Simulation summary

Q: What does DFT (PBEsol) give for interstitial C at the coincidence interface of IrAl(110) with O-terminated α-quartz SiO2(0001) (one solute atom per 1.27 nm², matched at 10:6 surface cells, rotated by 0°, SiO2 strained by 1.4% and -0.6%) (remark: not checked against measurements; an idealized interface, with no sites tried inside the SiO2; the partner has distorted)?
A: The segregation energy from an interstitial site in bulk IrAl (negative if bound) (most stable site) is -4.60 eV.